{"formula": "Ni2Co8Pt", "sg": "C2/m", "xc": "r2SCAN", "magnetic moment [Bohr magnetons per atom]": 1.51}
{"formula": "IrScBaO₆", "sg": "P312, No. 149", "case": "(112̄0) face, thickness t = 10.6 Å", "xc": "HSE06", "magnetic moment [Bohr magnetons per atom]": 0.11}
{"formula": "NiNaO₂", "sg": "P2₁/c, No. 14", "xc": "HSEsol", "magnetic moment [Bohr magnetons per atom]": 0.25}
{"formula": "NaFeF3", "sg": "Pnma", "xc": "r2SCAN", "magnetic moment [Bohr magnetons per atom]": 0.80}
{"formula": "OsK₂CsO₄", "sg": "I4̄m2, No. 119", "case": "(100) face, thickness t = 9.6 Å", "xc": "r2SCAN", "magnetic moment [Bohr magnetons per atom]": 0.12}
{"formula": "perovskite RbMnF3", "sg": "Pm-3m", "xc": "r2SCAN", "remark": "not the ground state", "magnetic moment [Bohr magnetons per atom]": 1.00}
{"formula": "V₂NiO₆", "sg": "C2/c, No. 15", "case": "(001) face, thickness t = 5.3 Å", "xc": "mBEEF", "magnetic moment [Bohr magnetons per atom]": 0.22}
{"formula": "In₂CoSc₃", "sg": "P4/mmm, No. 123", "case": "(110) face, thickness t = 9.0 Å", "xc": "vdW-DF2", "magnetic moment [Bohr magnetons per atom]": 0.00}
{"formula": "MnS6F2", "sg": "C2/m", "case": "sheet, 1 layer", "xc": "r2SCAN+rVV10", "remark": "not the ground state", "magnetic moment [Bohr magnetons per atom]": 0.56}
{"formula": "UCs₂I₆", "sg": "Fm3̄m, No. 225", "xc": "PBEsol+U", "magnetic moment [Bohr magnetons per atom]": 0.22}
{"formula": "Co₅FeMn₂Hf₄", "sg": "C2/m, No. 12", "xc": "HISS", "magnetic moment [Bohr magnetons per atom]": 1.07}
{"formula": "Pt₃MnO₈", "sg": "R3̄m, No. 166", "case": "atomically thin sheet, 2L", "xc": "GAM", "remark": "not the ground state", "magnetic moment [Bohr magnetons per atom]": 0.25}
{"formula": "BaVO3", "sg": "R-3m", "xc": "r2SCAN+D3(BJ)", "magnetic moment [Bohr magnetons per atom]": 0.20}
{"formula": "Ni₃CoRu₂", "sg": "P3m1, No. 156", "case": "(112̄0) face, thickness t = 6.5 Å", "xc": "r2SCAN", "magnetic moment [Bohr magnetons per atom]": 0.79}
{"formula": "MoVO₅", "sg": "Cm, No. 8", "case": "(010) face, thickness t = 3.7 Å", "xc": "HSE06", "magnetic moment [Bohr magnetons per atom]": 0.14}
{"formula": "RbNiInCl6", "sg": "P312", "xc": "r2SCAN+rVV10", "magnetic moment [Bohr magnetons per atom]": 0.22}
{"formula": "Pd3Ni", "case": "(0001) film, about 9 Å thick, with Co for the outermost Pd", "xc": "SOGGA", "magnetic moment [Bohr magnetons per atom]": 1.00}
{"formula": "Ni₂PtCo₃Fe₄", "sg": "P4mm, No. 99", "xc": "PBEsol", "magnetic moment [Bohr magnetons per atom]": 1.78}
{"formula": "YMnC2", "sg": "P63/mmc", "case": "(11-20) surface, 6.7 Å film", "xc": "PBEsol", "magnetic moment [Bohr magnetons per atom]": 0.32}
{"formula": "IrTi₂O₅", "sg": "C2/m, No. 12", "case": "(001) face, thickness t = 9.7 Å", "xc": "PBEsol", "magnetic moment [Bohr magnetons per atom]": 0.12}
{"formula": "Fe₆Mn₃SiGe₂", "sg": "Immm, No. 71", "xc": "PBEsol", "magnetic moment [Bohr magnetons per atom]": 0.75}
{"formula": "PdFeZr₂", "sg": "P4/mmm, No. 123", "case": "(110) face, thickness t = 4.5 Å", "xc": "PBEsol", "magnetic moment [Bohr magnetons per atom]": 0.00}
{"formula": "PdPtFeV", "sg": "I4̄m2, No. 119", "case": "(100) face, thickness t = 3.8 Å", "xc": "HSE06", "magnetic moment [Bohr magnetons per atom]": 1.60}
{"formula": "K2CuVSe4", "sg": "Fddd", "case": "(100) surface, 6.9 Å film", "xc": "HSE06", "remark": "doubtful: the run may have ended in a false, metastable or unconverged electronic or spin state", "magnetic moment [Bohr magnetons per atom]": 0.10}
{"formula": "Co4Cu", "sg": "I4/m", "xc": "GAM", "magnetic moment [Bohr magnetons per atom]": 1.42}
{"formula": "C1b RhMnSb", "xc": "r2SCAN", "magnetic moment [Bohr magnetons per atom]": 1.23, "experiment": "saturation moment per atom = 1.21 μB (C1_b half-Heusler)"}
{"formula": "CoZrBC", "case": "(100) slab, approximately 10 Å thick, indexed in the ordered unit cell, with Fe on the outermost Co sites", "xc": "r2SCAN", "magnetic moment [Bohr magnetons per atom]": 0.14}
{"formula": "TiMnS4", "sg": "P2/m", "xc": "LDA", "magnetic moment [Bohr magnetons per atom]": 0.47}
{"formula": "Nb5Mn4Ru", "sg": "P4/mmm", "case": "(110) surface, 4.3 Å film", "xc": "PBEsol", "magnetic moment [Bohr magnetons per atom]": 0.33}
{"formula": "Zn₂NiFe", "sg": "P4/mmm, No. 123", "case": "(110) face, thickness t = 7.4 Å", "xc": "HSE06", "magnetic moment [Bohr magnetons per atom]": 0.81}
{"formula": "NiAgO₂", "sg": "C2/c, No. 15", "case": "(001) face, thickness t = 9.9 Å", "xc": "r2SCAN", "magnetic moment [Bohr magnetons per atom]": 0.25}
{"formula": "MnSrSb₂", "sg": "P4/nmm, No. 129", "case": "(101) face, thickness t = 4.1 Å", "xc": "HSEsol", "remark": "not the ground state", "magnetic moment [Bohr magnetons per atom]": 1.22}